Calculated properties

crystal; symmetry; system; functional; calculated band gap [eV]; experimental value
C₄H₁₂CuN₂O₄; P2₁/c; at 0.5 GPa; DD-r2SCANH; 7.03; -
Pb₃SnSe₃Te; Amm2; -; HSE06 hybrid DFT; 0.19; -
Sr₂AuP; R3m; fixed Ba₂AuP cell; LC-ωPBE+SOC; 5.23; -
GeSeTe; -; nanosheet, biaxial strain ε_∥ = +1%; r2SCAN meta-GGA; 0.00; -
WCoNi₆; P4/mmm; -; AM05; 0.00; -
Ta₂Ge; I4/mcm; -; HSE06 hybrid DFT; 0.00; Ta2Ge (phase not stated): band gap 0 eV (a metal, no gap)
Ag₂HfSe₃; C2/m; at 3 GPa; r2SCAN+rVV10; 0.86; -
SnCdTeSe; P4/mmm; at 1 GPa; DFT-LDA; 0.00; -